Computed values

MgH2OCl2 (001) in Pnma, 5.6 Å film | HSE12 | calculated smallest direct gap 5.718 eV
ZrSnO4 (001) in C2/c, 3.8 Å film | r2SCAN+rVV10 | electron affinity 3.70 eV
ZrTa2C3 in C2/c, neutral H interstitial defect (H_{i}), 36-atom cell, from the pure elements | r2SCAN | formation energy 1.72 eV
V2Ta3Nb2C7 in R3m, O substituting for C (site 3 of 7), 4.76% O | r2SCAN+SOC | density of states within about 0.4 eV of the Fermi level 0.370 states/eV per atom